According to r2SCAN+rVV10, Bi5Pt2Ba12 (No. 12) has an electrons per atom (filled shells, Ba 5p) of 6.0, a band centre from the Fermi level (filled shells, Ba 5p) of -14.49 eV, an electrons per atom (filled shells, Pt 5d) of 9.5, a band centre from the Fermi level (filled shells, Pt 5d) of -3.19 eV, an electrons per atom (filled shells, Bi 6s) of 1.9 and a band centre from the Fermi level (filled shells, Bi 6s) of -10.37 eV.

According to r2SCAN+rVV10 shifted to the HSE06 gap, C6H2CdN2O4 (No. 14) has a refractive index at 589 nm (at 45° from c) of 1.65, a refractive index at 589 nm (along b) of 1.96 and a refractive index at 589 nm (at 22° from a) of 1.98.